Calculated properties

ωB97X-D3(BJ) gives the gas-phase oxidative-addition pathway from Ni(CO)<sub>3</sub> + H<sub>2</sub>S to NiH(SH)(CO)<sub>3</sub> an activation entropy at 298 K and 1 bar (from separated reactants, singlet path) of -135.3 J/(mol K) and a zero-point contribution to the activation enthalpy (from separated reactants, singlet path) of 3.0 kJ/mol.